Calculated properties

amorphous mixed oxide of indium, gallium and zinc in the atomic proportions 1:4:1, O atom (bonded to 2 Ga and 1 Zn at 1.85 to 1.94 Å), sample 8, generated by quenching, no defect introduced by LAK on r2SCAN geometries (remark: such values missed their lab check; a learned potential made the glass) -> quadrupole coupling C_Q of ¹⁷O 4.31 MHz
fluorinated anatase TiO₂ (101) surface, F coverage 5.2 nm⁻² terminal and 5.2 nm⁻² bridging, etch step *TiF + *O + HF(g) + HF(g) → *TiF-F + *O-H + HF(g), where F is shared with Ti (HF splitting its H-F bond over TiF and O, with a second HF as the proton's relay), at a site with one Ti that starts bonded to O at 1.86, O at 1.93, O at 1.93, O at 1.96, O at 2.00 and F at 1.98 Å, 1.16 nm² cell by r2SCAN+rVV10 (remark: not checked against measurements) -> activation barrier (from the adsorbed state) 0.89 eV, transition-state energy (relative to the separated reactants) 0.16 eV, reverse barrier (from the adsorbed products) 0.19 eV, overall barrier (largest rise from any state to a later one, desorption included) 1.12 eV
pristine Pt(111), ordered monolayer of the carboxylic acid C12H24O3 (R-COOH → RCOO* + ½ H2, R = 11-hydroxyundecyl), grafting density 3.75 molecules/nm², 1 per simulation cell by rev-vdW-DF2 (remark: this kind of calculation missed its lab check; such tilts were far too large) -> tilt of the tails from the surface normal 49 degrees
amorphous In-Ga-Zn oxide (In:Ga:Zn = 3:2:1), O atom (bonded to 2 In and 1 Ga at 1.93 to 2.16 Å), defect-free, quenched sample 4 by r2SCAN with semicore states (remark: such values missed their lab check; a learned potential made the glass; the sign means little, as η is near 1) -> quadrupole coupling C_Q of ¹⁷O 3.84 MHz
system of one F atom and a single unsupported 1H-WSe₂ sheet without defects, at its landing spot on the sheet by r2SCAN+rVV10 -> harmonic wavenumber of the guest with the sheet held still (highest mode) 277 cm-1
α-cristobalite SiO2(101) with 4.9 single silanols per nm², band of the Si-O stretch of O bonded to Ru and Si (mixed with the bend of CH bonded to two C and Ru; C-C stretch of CH bonded to two C and Ru; 2 modes per cell) at the reacting site before the step O-Ru(C5H5)* + H2O → O-Ru(OH)* + CpH (earlier: RuCp2 binds at O-H and loses Cp as CpH), 1.6 nm² cell by rev-vdW-DF2 (remark: such values missed their lab check in r2SCAN+rVV10) -> harmonic wavenumber (intensity-weighted mean) 981 cm-1
Lu/Ta co-substituted anatase TiO₂ with 1 Lu and 1 Ta on the Ti sublattice per 16 f.u., minimum-energy configuration found, unstressed, SG Pm, ideal anatase axes a ≤ b, single-domain, T = 0 K, clamped strain by LDA (remark: the same calculation in r2SCAN+rVV10 missed its lab check) -> mean static permittivity 91.2, static permittivity along a 183, static permittivity along b 66.1, static permittivity along c 24.3
CH₃CH(CH₃)NCCH₂ adsorbed on the NiSi (010) facet terminated by nickel and silicon (b axis shortest, c axis longest) by rev-vdW-DF2 -> shortest bond from adsorbate C to surface Ni 2.15 Å, shortest bond from adsorbate C to surface Si 1.90 Å, shortest bond from adsorbate N to surface Si 1.77 Å, longest C-C bond length within the adsorbate 1.53 Å, longest C-N bond length within the adsorbate 1.49 Å
aluminum nitride, Co substitutional on Al (CoAl), charge 0, spin 2, about Cs symmetry, nucleus: N with 3 Al at 1.88 to 1.91 Å and 1 Co at 1.93 Å, 1.93 Å from the atom with the most spin, mean of 3 alike by DD-PBE0 on HSE06 geometries -> isotropic ¹⁴N hyperfine coupling a 5.44 MHz, axial ¹⁴N hyperfine coupling b (A∥ = a + 2b) 1.46 MHz, quadrupole coupling eQVzz/h of ¹⁴N 0.67 MHz, net spin on the atom (in its Voronoi cell) 0.198 electrons
interstitial H near the monoclinic ZrO₂(001)/amorphous SiO₂ interface, amorphous SiO₂ layer, 1.5 Å away from interface 1, bonded to 1 oxygen when the charge is +1 and to 1 silicon when it is -1 by r²SCAN (remark: one site in one model; includes a wider rearrangement of the stack; not converged with the cell's size; its depth differs with its charge; the same calculation in HSE06 missed its lab check) -> transition level above valence band of monoclinic ZrO2 (+1/-1) 3.55 eV
amorphous gallium zinc oxide with an atomic Ga:Zn ratio of 1:1, Ga atom (bonded to 4 O at 1.84 to 1.86 Å), sample 6, generated by quenching, no defect introduced by r2SCAN with semicore states (remark: such values missed their lab check; a learned potential made the glass) -> quadrupole coupling C_Q of ⁷¹Ga 14.0 MHz
β-Si3N4(0001) with 6.0 NH2 and 6.0 NH per nm², band of the N-C stretch of CH3 bonded to N (mixed with the N-C stretch of CH2 bonded to C and N; C-C stretch of CH3 bonded to C; the highest in wavenumber of 3 such; one mode per cell) at the reacting site after the step N-H* + Hf(NEtMe)4 → N-Hf(NEtMe)3* + HNEtMe, 1.5 nm² cell by GGA-PBEsol (remark: the product may have lower forms) -> mean length of the stretching bonds 1.446 Å
galena (lead sulfide), Ag interstitial (Agᵢ) by DD-RSH-CAM -> distance from the Ag atom to its nearest neighbour, S (charge +1) 2.64 Å
breakdown of CH₃CO already adsorbed on rhodium (100) into CH₃* and CO* by optB88-vdW//rev-vdW-DF2 (remark: the same calculation in rev-vdW-DF2 missed its lab check) -> activation barrier from the adsorbed reactant 1.09 eV
amorphous indium gallium oxide with an atomic In:Ga ratio of 2:1, In atom (bonded to 6 O at 2.10 to 2.30 Å), sample 8, generated by quenching, no defect introduced by LAK on r2SCAN geometries (remark: such values missed their lab check, which had only other elements; a learned potential made the glass) -> quadrupole coupling C_Q of ¹¹⁵In 228 MHz
a-WO₃, one H2 molecule, single-cell bottleneck, center-to-nearest-atom distance 3.05 Å in the pristine glass, closest approach 3.07 Å between H and O by rev-vdW-DF2 on r2SCAN+rVV10 geometries (remark: not checked against measurements; a learned potential made the glass; its cells are open ones, with large voids; a lower path may be missing; the top is approximate, as no saddle converged) -> barrier to permeation (highest point of the easiest path through the glass, relative to the free gas) -0.07 eV
pristine Ta(110), ordered monolayer of C6H6O (R-OH → RO* + ½ H2, R = phenyl), grafting density 5.21 molecules/nm², 2 per simulation cell by rev-vdW-DF2 (remark: this kind of calculation missed its lab check; such tilts were far too large) -> mean tilt of the tails from the surface normal 10 degrees
hafnium oxide [Pca2₁, #29], La-H pair (La_Hf–Hᵢ), charge -1, spin 1/2, about C1 symmetry, nucleus: O with 4 Hf at 2.10 to 2.29 Å and 1 H at 2.22 Å, 2.22 Å from the atom with the most spin by HSE (remark: this charge is never the stable one; the electron may be partly the host's own) -> net p spin on the atom (in its PAW sphere) 0.036 electrons
vacuum-separated Hf₀.₅Zr₀.₅O₂ (010) slab containing 6 cation planes and constructed from the antipolar orthorhombic structure (space group Pbca), indices based on a 10.0 × 5.2 × 5.1 Å unit cell, layered Hf/Zr ordering, 2 adsorbed HF per face, 51 Å² surface cell by r2SCAN+rVV10 (remark: not checked against measurements; sensitive to the arrangement of H) -> mean bond length of OH bound to 2 cations (at the face with the higher vacuum level) 2.17 Å, mean Bader charge of OH bound to 2 cations (at the face with the higher vacuum level) -0.65 e
(0001)-oriented α-Al₂O₃ with its surface hydroxylated to 15.3 bridging OH per nm², C atom (in C9H24N3Zr; bonded to 3 H and N; one of 3 alike) of the adsorbed product of the step O-H* + Zr(NEtMe)4 → O-Zr(NEtMe)3* + HNEtMe, θ = 0.73 nm⁻² by r2SCAN+rVV10 (remark: the product may have lower forms) -> shortest bond length C-H 1.09 Å, longest bond length C-H 1.10 Å, bond length C-N 1.45 Å, height above the adsorbate-free surface's top heavy atom 2.8 Å
aluminum antimonide, N substitutional on Sb (NSb), net charge -1, 1 unpaired e⁻, 1E20 defects/cc, temperature 300 K, relaxation-time approx., free-carrier scattering omitted by PBEsol (partly with r2SCAN force constants) + T-matrix and Boltzmann transport (remark: the same calculation in r2SCAN missed its lab check on dopants that give free carriers; the defect's scattering is probably a little low; leaves out scattering by the defect's spin or reorientation) -> phonon frequency (below which 50% of the heat is carried) 0.94 THz, phonon mean free path (below which 50% of the heat is carried) 600 nm
amorphous In-Ga oxide (In:Ga = 1:2), O atom (neighbours Ga at 1.82 Å (which has 4 O), Ga at 1.84 Å (4 O), In at 2.52 Å (6 O)), defect-free, quenched sample 7, 1 eV broadening, energy scale calibrated to ZnO's measured peak by r2SCAN with half a core hole (remark: such values missed their lab check; a learned potential made the glass) -> onset of the O K-edge absorption (where the cross-section reaches 0.25 Mb) 532.11 eV, centroid of the O K-edge absorption (over 528 to 548 eV) 538.55 eV, peak energy of the O K-edge absorption (1st of 2 peaks) 534.7 eV, peak energy of the O K-edge absorption (2nd of 2 peaks) 537.7 eV
InGaZnO₄ in the R3m structure with 11.1% Ta occupancy of the Ga positions (dopant density 1.4×10²¹ cm⁻³), gallium and zinc occupying different crystal layers, neutral dopant superlattice, r2SCAN cell parameters of the undoped host, site symmetry m (C_s), SOC excluded by r²SCAN (remark: not checked against measurements; another form is close in energy, and other methods may prefer it) -> Fermi level above the conduction band edge (undoped host with as many electrons in jellium) 1.888 eV
Hf(NH₂)Br₄* → Hf(NH)Br₄* + H* on Hf/N-terminated HfN(100) by harmonic transition-state theory on RPBE//rev-vdW-DF2 -> log10 of the forward rate constant in s⁻¹ (200 °C) -0.9, log10 of the forward rate constant in s⁻¹ (300 °C) 1.5, log10 of the forward rate constant in s⁻¹ (400 °C) 3.2, log10 of the backward rate constant in s⁻¹ (300 °C, per site at unit coverages) -3.4
ruthenium [P6₃/mmc, #194], interstitial-substitutional O-S pair (S on the Ru site), 96-atom host supercell by PBEsol on rescaled r2SCAN geometries (remark: not checked against measurements; the interaction reaches far, so further shells and periodic images may matter; only an order of magnitude, with no vibrational entropy) -> log10 of the equilibrium pairing constant (the pairs' concentration over the product of the lone atoms', all per host atom, in dilute solution at 100 °C) 18.3, log10 of the equilibrium pairing constant (the pairs' concentration over the product of the lone atoms', all per host atom, in dilute solution at 400 °C) 10.3
B3-type ZnO:Hf with cation-site occupancies of 2.08% Hf and 2.08% compensating vacancies, relaxed lattice parameters and positions (zero stress), one Zn₄₆HfO₄₈ SQS, no configurational averaging by LDA (remark: not checked against measurements) -> energy relative to the wurtzite phase 21.1 meV per formula unit
amorphous gallium zinc oxide with an atomic Ga:Zn ratio of 1:2, O atom (neighbours Ga at 1.83 Å (which has 4 O), Zn at 2.03 Å (4 O), Zn at 2.03 Å (4 O), Zn at 2.11 Å (5 O)), sample 3, generated by quenching, no defect introduced by HSE06 ΔSCF on r2SCAN geometries (remark: not checked against measurements; a learned potential made the glass) -> core-level O 1s binding-energy shift (relative to its element's mean in the defect-free film) 0.25 eV
amorphous mixed oxide of indium, gallium and zinc in the atomic proportions 2:1:2, Zn atom (bonded to 4 O; 2.40 Å from the defect) at an O vacancy holding two H (charge +2; as one H on metal and a hydroxyl; the missing O was bonded to 3 In and 1 Zn; nearest metals Zn at 1.9 Å, In at 2.1 Å, In at 2.2 Å, Ga at 3.7 Å and In at 3.8 Å) by r²SCAN (remark: such values missed their lab check; a learned potential made the glass; the sign means little, as η is near 1) -> quadrupole coupling C_Q of ⁶⁷Zn 4.7 MHz, field-gradient asymmetry η 0.92
cristobalite-like germanium diselenide [I4̄2d, #122], Ru substitutional on Ge (RuGe) by r2SCAN+rVV10 (remark: the spin is unsure) -> unpaired electrons (charge +1) 1, unpaired electrons (charge 0) 0.0, unpaired electrons (charge -3) 1, local moment on the Ru atom (charge +1, in its PAW sphere) 0.44 μB, local moment on the Ru atom (charge -3, in its PAW sphere) 0.62 μB
reaction Ir(C2H4)2(acac)* → Ir(CH3C(O)CC(CH3)O)(C2H4)2* + H* on Ir(111) precovered with 15.5 Zn per nm², 1.61 nm² cell, acac: acetylacetonate by RPBE//rev-vdW-DF2 (remark: the barrier may be far too high, as the path may not begin at the reactant's lowest pose; it binds differently on the clean surface) -> energy of the transition state less that on the clean surface, both relative to the gas 2.15 eV
the gas-phase oxidative addition Rh(acac) + GeH4 → RhH(GeH3)(acac), acac: acetylacetonate by collision theory for hard spheres 5 Å across (remark: not checked against measurements; no saddle was found, and the real rate may be far lower; needs a change of spin, so may be far slower; may be far slower at low pressure) -> log10 of an upper bound on the rate constant in cm³ molecule⁻¹ s⁻¹ (100 °C, singlet path, high-pressure limit) -9.5, log10 of an upper bound on the rate constant in cm³ molecule⁻¹ s⁻¹ (200 °C, singlet path, high-pressure limit) -9.5, log10 of an upper bound on the rate constant in cm³ molecule⁻¹ s⁻¹ (300 °C, singlet path, high-pressure limit) -9.4, log10 of an upper bound on the rate constant in cm³ molecule⁻¹ s⁻¹ (400 °C, singlet path, high-pressure limit) -9.4
hydroxylated wurtzite ZnO(0001), with 5.6 bridging OH per nm², surface Zn atom (bonded to 3 O, and to O of the adsorbate; 1.4 Å below the adsorbate-free surface's top heavy atom) beside the adsorbed product of the step OH* + MeOH → OMe* + H2O, coverage 0.92 per nm² by r2SCAN ΔSCF on r2SCAN+rVV10 geometries (remark: the slab has an unscreened polarization field; the slab's own field lowers the top's lines by roughly 0.2 eV against the substrate's; the product may have lower forms) -> core-level Zn 2p3/2 binding-energy shift (relative to the substrate's own line) 0.26 eV, initial-state part of the Zn 2p3/2 shift (relative to the substrate's own line) 0.17 eV